crystal	symmetry	system	functional	remark	result
HgPb₄	R-3m, no. 166	(0001) slab	RPBE	relaxed again to a volume 8% larger than its try's	RPBE-calculated hydrogen adsorption energy ΔE_H* 0.92 eV
Cu₃Ta₇O₁₉	P6₃/m, no. 176	(10-10) slab	RPBE	-	RPBE-calculated hydrogen adsorption energy ΔE_H* -0.35 eV
niobium tetratelluride	P4/mcc, no. 124	(100) slab	RPBE	-	RPBE-calculated hydrogen adsorption energy ΔE_H* 0.37 eV; RPBE-calculated nitrogen adsorption energy ΔE_N* 2.31 eV; ΔE_H* − ΔE_N* (RPBE) -1.938 eV
Cu₂HgGeTe₂Se₂	C2, no. 5	(100) slab	RPBE	relaxed again to a volume 10% larger than its try's	RPBE-calculated hydrogen adsorption energy ΔE_H* 0.85 eV
NaZr₃N₄	Cmmm, no. 65	(021) slab	RPBE	-	RPBE-calculated hydrogen adsorption energy ΔE_H* -0.10 eV; RPBE-calculated nitrogen adsorption energy ΔE_N* 0.80 eV; ΔE_H* − ΔE_N* (RPBE) -0.91 eV
Dy₃Rh₂In₃	P-62m, no. 189	(10-10) slab	RPBE	-	RPBE-calculated hydrogen adsorption energy ΔE_H* -0.40 eV; RPBE-calculated sulfur adsorption energy ΔE_S* -2.15 eV; ΔE_H* − ΔE_S* (RPBE) 1.75 eV
HfNi₄P₂	P4₂/mnm, no. 136	-	RPBE	-	RPBE-calculated hydrogen adsorption energy ΔE_H* -0.60 eV
YB	R-3m	(0001) surface	RPBE	-	RPBE-calculated hydrogen adsorption energy ΔE_H* -0.84 eV; RPBE-calculated oxygen adsorption energy ΔE_O* -2.79 eV; ΔE_H* − ΔE_O* (RPBE) 1.95 eV
Pr₂Ni₅B₄	C2/m, no. 12	(001) slab	RPBE	-	RPBE-calculated hydrogen adsorption energy ΔE_H* -0.70 eV
HfZrO	P21/c	-	RPBE	−0.62 eV on another face	RPBE-calculated hydrogen adsorption energy ΔE_H* -0.95 eV
Co3Ni8	C2/m	(113) surface	RPBE	-	RPBE-calculated hydrogen adsorption energy ΔE_H* -0.42 eV
Mn₂Co₃Al	Cmmm, no. 65	(010) slab	RPBE	-	RPBE-calculated hydrogen adsorption energy ΔE_H* -0.67 eV; RPBE-calculated sulfur adsorption energy ΔE_S* -2.362 eV; ΔE_H* − ΔE_S* (RPBE) 1.69 eV
PtAg₅	P-62m, no. 189	(0001) slab	RPBE	-	RPBE-calculated hydrogen adsorption energy ΔE_H* -0.22 eV
Co3Be5	Cmmm	(221) surface	RPBE	-	RPBE-calculated hydrogen adsorption energy ΔE_H* -0.70 eV; *OH adsorption energy ΔE from RPBE -1.07 eV; RPBE-calculated ΔE_ads(H) − ΔE_ads(OH) 0.37 eV
Ta₂Se	C2/m, no. 12	(001) slab	RPBE	-	RPBE-calculated hydrogen adsorption energy ΔE_H* -0.01 eV; *OH adsorption energy ΔE from RPBE -0.83 eV; RPBE-calculated ΔE_ads(H) − ΔE_ads(OH) 0.82 eV
Ni₆O₇	P-1, no. 2	(104) slab	RPBE	-	RPBE-calculated hydrogen adsorption energy ΔE_H* -0.63 eV; RPBE-calculated oxygen adsorption energy ΔE_O* 2.76 eV; ΔE_H* − ΔE_O* (RPBE) -3.39 eV
CuHgAuSnTe3S	Cm	(001) surface	RPBE	relaxed again to a volume 11% larger than its try's	RPBE-calculated hydrogen adsorption energy ΔE_H* 0.34 eV
copper germanium selenide	Cc, no. 9	(001) slab	RPBE	-	RPBE-calculated hydrogen adsorption energy ΔE_H* 0.04 eV; RPBE-calculated sulfur adsorption energy ΔE_S* 0.44 eV; ΔE_H* − ΔE_S* (RPBE) -0.40 eV
Ta₃SiC	Cmcm, no. 63	(130) slab	RPBE	-	RPBE-calculated hydrogen adsorption energy ΔE_H* -0.72 eV; *NH₂ adsorption energy ΔE from RPBE -0.62 eV; RPBE-calculated ΔE_ads(H) − ΔE_ads(NH₂) -0.10 eV
W₂Ni₂₁B₆	Fm-3m, no. 225	(111) slab	RPBE	-	RPBE-calculated hydrogen adsorption energy ΔE_H* -0.60 eV; *CH₃ adsorption energy ΔE from RPBE 0.79 eV; RPBE-calculated ΔE_ads(H) − ΔE_ads(CH₃) -1.39 eV
MnFeGe	P-3m1, no. 164	(11-20) slab, slab: large	RPBE	-	RPBE-calculated hydrogen adsorption energy ΔE_H* -0.521 eV
TbNi₃As₂	C2/m, no. 12	(11-3) slab	RPBE	-	RPBE-calculated hydrogen adsorption energy ΔE_H* -0.54 eV; RPBE-calculated sulfur adsorption energy ΔE_S* -1.66 eV; ΔE_H* − ΔE_S* (RPBE) 1.12 eV
Pd3B	Pnma	(001) surface	RPBE	-	RPBE-calculated hydrogen adsorption energy ΔE_H* -0.26 eV
MnCo₇	Fm-3m, no. 225	(111) slab	RPBE	-	RPBE-calculated hydrogen adsorption energy ΔE_H* -0.49 eV; RPBE-calculated nitrogen adsorption energy ΔE_N* -0.50 eV; ΔE_H* − ΔE_N* (RPBE) 0.004 eV
Ba₆Rh	Pnma, no. 62	(010) slab	RPBE	-	RPBE-calculated hydrogen adsorption energy ΔE_H* -0.48 eV; *CH₃ adsorption energy ΔE from RPBE 0.51 eV; RPBE-calculated ΔE_ads(H) − ΔE_ads(CH₃) -0.99 eV
Cu2ZrTe3	C2/m	(20-1) surface	RPBE	-	RPBE-calculated hydrogen adsorption energy ΔE_H* 0.975 eV; *CO adsorption energy ΔE from RPBE -0.53 eV; RPBE-calculated ΔE_ads(H) − ΔE_ads(CO) 1.51 eV
Ta₆Mo₅Fe	Immm, no. 71	(001) slab	RPBE	-	RPBE-calculated hydrogen adsorption energy ΔE_H* -0.80 eV
Fe₅B₂	C2/c, no. 15	(111) slab, slab: large	RPBE	-	RPBE-calculated hydrogen adsorption energy ΔE_H* -0.70 eV; *CH₃ adsorption energy ΔE from RPBE 0.04 eV; RPBE-calculated ΔE_ads(H) − ΔE_ads(CH₃) -0.74 eV
Ti₃SiO	Cmcm, no. 63	(130) slab	RPBE	-	RPBE-calculated hydrogen adsorption energy ΔE_H* -1.10 eV
Mn₂CoGe	Imm2, no. 44	(112) slab	RPBE	relaxed again into space group I-4m2	RPBE-calculated hydrogen adsorption energy ΔE_H* -0.67 eV; RPBE-calculated nitrogen adsorption energy ΔE_N* -0.68 eV; ΔE_H* − ΔE_N* (RPBE) 0.00 eV
rock-salt TiN	Fm-3m	(100) surface	RPBE	-	RPBE-calculated hydrogen adsorption energy ΔE_H* 0.40 eV; RPBE-calculated nitrogen adsorption energy ΔE_N* 1.32 eV; ΔE_H* − ΔE_N* (RPBE) -0.92 eV
BiCu₃S₄	Pmn2₁, no. 31	(010) slab	RPBE	-	RPBE-calculated hydrogen adsorption energy ΔE_H* -0.32 eV